Simulation summary

ScAg4 (space group I4/m), (310) surface by DFT (r2SCAN) => surface energy σ 1.33 J m-2
Mn2SnCl6 (space group P-31m, trigonal) by r²SCAN+U+rVV10 => volume per atom 24.8 Å3/atom
Li2C2O2N8·4H2O (space group P-1, triclinic) by r²SCAN+D4 => crystallographic density Dx 1.82 g/cm³, decomposition energy (negative if stable) 319 meV per atom
delafossite NdCuO2(01-12) surface by HSE06, as a correction to r²SCAN (remark: 4f levels left out) => electron affinity χ calculated with HSE06 1.67 eV, HSE06 ionization potential of the most stable surface 5.44 eV
Cd2InBi5(21-1) surface (space group C2/m, monoclinic) by r²SCAN+rVV10 (remark: perhaps lowered by a distortion) => surface energy σ 0.44 J m-2
SnGe2Si (space group I-42d, tetragonal) by DFT (PBEsol) => crystallographic density Dx 4.95 g/cm³, decomposition energy (negative if stable) 42 meV per atom
Dy3In5O12 (space group Ia-3d, cubic) by derived from HSE06+D3, and from the study of self-trapping (r²SCAN, with the carrier's self-interaction removed), with any spin-orbit correction (remark: 4f levels left out) => calculated separation of the self-trapped hole level from the CBM (any SOC correction included in the gap) 2.09 eV
Zr5Si2Te2 (space group Cmce, orthorhombic) by DFT (r2SCAN) => crystallographic density Dx 6.75 g/cm³, decomposition energy (negative if stable) -2 meV per atom, atomisation energy per atom 5.68 eV per atom, D(EF) 0.32 per eV per atom
PrZnSbO (space group P4/nmm, tetragonal) by the study of doping limits (r²SCAN+rVV10, against HSE06's band edges) => n-type Fermi-level pinning position below the conduction band edge 0.19 eV, p-type Fermi-level pinning energy above the valence-band maximum -1.14 eV, min(n-type doping limit below CBM, p-type doping limit above VBM) -1.14 eV
Mg2CdZn2S5 (space group I-4m2) by hybrid DFT (HSE06) => calculated E_gap 3.38 eV
MgCrO4 (space group Cmcm) by DFT (r2SCAN) => K0 72 GPa
HfNi2Si2(112) surface (space group I4/mmm, tetragonal), NSP calculation by DFT (r2SCAN) => surface energy σ 2.08 J m-2
Al2Si2O7 (space group C2/c, monoclinic), neutral O vacancy defect by hybrid DFT (HSE06) => vacancy-induced Δμ_tot 0.00 Bohr magnetons
CsV2Br6 (space group P-31m, trigonal) by r²SCAN+rVV10 => volume per atom 34.6 Å3/atom
Pd5Cu2Al (space group Pbam, orthorhombic) by DFT (r2SCAN) => crystallographic density Dx 10.28 g/cm³, decomposition energy (negative if stable) 8 meV per atom, atomisation energy per atom 4.39 eV per atom, D(EF) 0.25 per eV per atom
Fe5Si2B(100) surface (space group I4/mcm, tetragonal) by DFT (r2SCAN) => work function φ 4.64 eV